Calculated properties

Fe4N (Pm-3m), +1% uniaxial strain along [001] / LDA (VWN) / density of states N(E) averaged over approximately EF ± 0.2 eV: 1.121 states/eV per atom / spin polarization near the Fermi level: -23.85 % / maximum local spin moment: 2.821 μ_B; vs experimental value: unstrained Fe4N (perovskite type, Pm-3m): ordered moment = 3 μB (for Fe, Fe(e) site)
Ca₃TiCAs₂ (P6̄m2, No. 187), at p = 4 GPa / GGA-PBE (remark: not the ground state) / density of states N(E) averaged over approximately EF ± 0.2 eV: 0.549 states/eV per atom / spin polarization near the Fermi level: 3.81 % / maximum local spin moment: 0.513 μ_B
Ni₃GeO₄ (Cm, No. 8), under uniaxial strain of -1% in the [001] direction / rev-vdW-DF2 / density of states N(E) averaged over approximately EF ± 0.2 eV: 0.448 states/eV per atom / spin polarization near the Fermi level: -26.49 % / maximum local spin moment: 1.421 μ_B / E(ε) − E(0): 0.473 meV/atom / axial stress under uniaxial loading (tensile positive): -1.335 GPa
SbAlNP (R3m), on the lattice of GaAlNP / GGA-PBEsol / density of states N(E) averaged over approximately EF ± 0.2 eV: 0.292 states/eV per atom / average electron speed at the Fermi level: 6.066 10⁵ m/s
ZrN (P6₃/mmc, No. 194), -0.5% biaxial strain parallel to (0001) / GGA-PBE / density of states N(E) averaged over approximately EF ± 0.2 eV: 0.279 states/eV per atom / E(ε) − E(0): 1.204 meV/atom / average in-plane normal stress (+ tensile, − compressive): -2.857 GPa
TiRu (Pm-3m), on the lattice of TiCo / GGA-PBE / density of states N(E) averaged over approximately EF ± 0.2 eV: 0.264 states/eV per atom / average electron speed at the Fermi level: 7.392 10⁵ m/s
AgGaSn (I4mm, No. 107) / GGA-PBEsol (remark: doubtful) / density of states N(E) averaged over approximately EF ± 0.2 eV: 0.402 states/eV per atom / average electron speed at the Fermi level: 11.52 10⁵ m/s
rock-salt ScAs / r2SCAN meta-GGA / density of states N(E) averaged over approximately EF ± 0.2 eV: 0.108 states/eV per atom / VRH shear modulus G: 60.25 GPa / VRH Young's modulus: 148.2 GPa / c11: 204.0 GPa / c12: 35.28 GPa / c44: 47.98 GPa
Pd₆GeSi₂ (P6̄, No. 174), +1.5% biaxial strain parallel to (0001) / GGA-PBE (remark: doubtful: the k-mesh, or the interpolation on it, may be too coarse) / density of states N(E) averaged over approximately EF ± 0.2 eV: 0.225 states/eV per atom
YRe₂SiC (Cmcm, No. 63), +4.5% shear, axes [001] and [010] / GGA-PBEsol / density of states N(E) averaged over approximately EF ± 0.2 eV: 0.413 states/eV per atom / E(ε) − E(0): 7.495 meV/atom / shear stress component: 3.633 GPa
Hf₂VCN₂ (Imm2, No. 44) / WC (remark: not the ground state; doubtful) / density of states N(E) averaged over approximately EF ± 0.2 eV: 0.484 states/eV per atom
ZrTa₂TiSi₄ (Pmmm, No. 47) / revPBE / density of states N(E) averaged over approximately EF ± 0.2 eV: 0.482 states/eV per atom